DFT results

When elpasolite Cs₂NaYbF₆ is calculated with r2SCAN, the electron effective mass m* is 0.45 mₑ.

We ran r2SCAN on MgCuZn₂O₄ (space group I4̄2m, tetragonal) (under 4 GPa) and found that its volume strain ε_V is -2.639 %.

We ran LDA on SiSn (space group I4̄, tetragonal) and found that its electron effective mass m* is 0.12 mₑ.

When HfTiSn₂S₈ (space group P3m1, trigonal) is calculated with r2SCAN+D3(BJ), the enthalpy of formation is -1.1 eV per atom.

We ran HSE06 on Fe₆IrGa (space group R3̄m, rhombohedral) and found that its calculated bandgap energy is 0.0 eV.

When CsRbAgBi (space group Ama2, orthorhombic) is calculated with HSE06, the enthalpy of formation is -0.4 eV per atom.

We ran MACE-MPA-0 (machine-learned potential) on Mg2Sc2MnS6 (space group C2/m) and found that its enthalpy of formation is -1.5 eV per atom.

When Mo₃VSe₈ (space group P6̄m2, hexagonal) is calculated with rev-vdW-DF2, the DOS within ~0.4 eV of E_F is 0.206 states/eV per atom, the spin polarisation of the electronic states near the Fermi level is -12.19 % and the max. atomic spin moment m_s is 0.813 Bohr magnetons.